DFT results

PET-OMAD-S (machine-learned potential) run on Zn2Hg3Se2Te3 in R3m, rhombohedral, uniaxially strained by -1.2% along [11-20] finished: energy relative to the unstrained cell = 0.634 meV/atom, uniaxial stress, positive in tension = -0.532 GPa
EAM (force field) run on CuNiCo in P3m1, trigonal, uniaxially strained by -0.8% along [11-20] finished: energy relative to the unstrained cell = 0.452 meV/atom, uniaxial stress, positive in tension = -1.640 GPa
SevenNet-0 (machine-learned potential) run on Nb3TaO8 in Cmmm, orthorhombic, ε = +1% along [001], all other strain components zero finished: energy relative to the unstrained cell = 0.934 meV/atom, uniaxial stress, positive in tension = 2.428 GPa
PET-OMAD-S (machine-learned potential) run on LiTl2InF6 in Fm-3m, +2% uniaxial strain along [001], other dimensions held finished: energy relative to the unstrained cell = 1.025 meV/atom, uniaxial stress, positive in tension = 1.067 GPa
GGA-PBE run on Cd4Hg2STe5 in P3m1, -2% uniaxial strain along [0001] finished: energy relative to the unstrained cell = 2.258 meV/atom, uniaxial stress, positive in tension = -0.934 GPa
r²SCAN run on PtHfSi in Pnma, orthorhombic, (001) plane strained biaxially by +1.5%, remaining dimensions unchanged finished: energy relative to the unstrained cell = 9.837 meV/atom, mean in-plane stress, positive in tension = 6.354 GPa
PET-OMat-S (machine-learned potential) run on VZrHfN3 in P3m1, trigonal, under biaxial strain of -1.6% in the (0001) plane finished: energy relative to the unstrained cell = 6.557 meV/atom, mean in-plane stress, positive in tension = -5.927 GPa
PBE+SOC run on AlGaO3 in R32, rhombohedral, under biaxial strain of -1.2% in the (10-10) plane finished: energy relative to the unstrained cell = 3.406 meV/atom, mean in-plane stress, positive in tension = -4.939 GPa
SevenNet-0 (machine-learned potential) run on tungsten trioxide (WO3) in P4/nmm, tetragonal, (001) plane strained biaxially by -3%, remaining dimensions unchanged finished: energy relative to the unstrained cell = 47.51 meV/atom, mean in-plane stress, positive in tension = -18.40 GPa
GFN1-xTB (tight binding) run on GeSi5N8 in Pm, +1.6% biaxial strain in the (001) plane, other dimensions held finished: energy relative to the unstrained cell = 7.752 meV/atom, mean in-plane stress, positive in tension = 6.454 GPa
GGA-PBE run on Bi5Sb3 in R3m, rhombohedral, uniaxially strained by -0.8% along [11-20] finished: energy relative to the unstrained cell = 0.349 meV/atom, uniaxial stress, positive in tension = -0.427 GPa
SevenNet-0 (machine-learned potential) run on In2Ir in Fddd, orthorhombic, (010) plane strained biaxially by +1.6%, remaining dimensions unchanged finished: energy relative to the unstrained cell = 6.145 meV/atom, mean in-plane stress, positive in tension = 2.997 GPa
PBE+D3(BJ) run on TaPt3S6Se2 in P2/m, -1% biaxial strain in the (100) plane finished: energy relative to the unstrained cell = 1.800 meV/atom, mean in-plane stress, positive in tension = -1.394 GPa
PBE+D3(BJ) run on AuBr in P42/ncm, +1.6% biaxial strain in the (001) plane finished: energy relative to the unstrained cell = 0.993 meV/atom, mean in-plane stress, positive in tension = 0.365 GPa
GGA-PBEsol run on silver aluminate (AgAlO2) in P63/mmc, hexagonal, under biaxial strain of +3% in the (0001) plane finished: energy relative to the unstrained cell = 20.19 meV/atom, mean in-plane stress, positive in tension = 9.536 GPa
Tersoff (force field) run on Ge3Si5 in Amm2, orthorhombic, uniaxially strained by -2.4% along [010] finished: energy relative to the unstrained cell = 5.391 meV/atom, uniaxial stress, positive in tension = -3.388 GPa
WC run on Pb2SnS3 in Immm, orthorhombic, (001) plane strained biaxially by +4.5%, remaining dimensions unchanged finished: energy relative to the unstrained cell = 38.91 meV/atom, mean in-plane stress, positive in tension = 5.118 GPa
revPBE run on zinc-blende gallium nitride in F-43m, cubic, uniaxially strained by +1.5% along [111] finished: energy relative to the unstrained cell = 2.682 meV/atom, uniaxial stress, positive in tension = 4.798 GPa
MACE-MPA-0+D3(BJ) (machine-learned potential) run on ZrHfS3Se in P3m1, trigonal, under biaxial strain of +1.2% in the (0001) plane finished: energy relative to the unstrained cell = 3.153 meV/atom, mean in-plane stress, positive in tension = 1.823 GPa
MACE-MPA-0 (machine-learned potential) run on LuTlS2 in R-3m, rhombohedral, ε = +2% along [0001], all other strain components zero finished: energy relative to the unstrained cell = 2.436 meV/atom, uniaxial stress, positive in tension = 1.497 GPa
PET-OMat-S (machine-learned potential) run on NiFe2 in P-3m1, trigonal, under biaxial strain of +1.5% in the (10-10) plane finished: energy relative to the unstrained cell = 4.096 meV/atom, mean in-plane stress, positive in tension = 3.739 GPa
GGA-PBE run on MoWO6 in P4mm, tetragonal, (001) plane strained biaxially by +1.5%, remaining dimensions unchanged finished: energy relative to the unstrained cell = 8.674 meV/atom, mean in-plane stress, positive in tension = 6.662 GPa
EAM (force field) run on AgW3 in P2/m, monoclinic, under biaxial strain of -0.5% in the (001) plane finished: energy relative to the unstrained cell = 1.176 meV/atom, mean in-plane stress, positive in tension = -2.243 GPa
GFN1-xTB (tight binding) run on Sn3Si7 in R3m, rhombohedral, under biaxial strain of -3% in the (0001) plane finished: energy relative to the unstrained cell = 15.76 meV/atom, mean in-plane stress, positive in tension = -3.227 GPa